DFT results

Task: estimate the PBE0-D3(BJ) result for gaseous [Ta(NMe2)5]2.
Answer: shortest Ta-N distance (centre to ligand) 1.981 Å, longest Ta-N distance (centre to ligand) 2.039 Å, intrinsic atomic orbital charge on the central Ta 1.53 e, Bader charge on the central Ta 2.69 e and distance between the two central atoms 6.661 Å

Q: What does r2SCAN+rVV10 give for a wurtzite AlN(0001) film sandwiched between two W(110) electrodes under short-circuit boundary conditions (8 cation planes thick, bcc W strained to fit the film, abrupt single-domain model, at the interface that the polarization points toward) (remark: not checked against measurements)?
A: The distance from the film's outermost cations to the electrode's first plane is 2.59 Å, the buckling of the electrode's first plane is 0.10 Å, the Bader charge of the nearer half of the electrode is -4.55 e/nm², the mean Bader charge of the film's outermost N is -2.39 e and the greatest height of the film's N beyond its outermost cations is -0.60 Å.